First-principles data

HSE06@PBE run on O4 Si1 Zn2 (space group #122) finished: calculated max. energy gap near EF = 4.477 eV, calculated energy gap between occupied and unoccupied states = 4.477 eV [expt.: O4 Si1 Zn2 (willemite, R-3): band gap = 5.4 eV]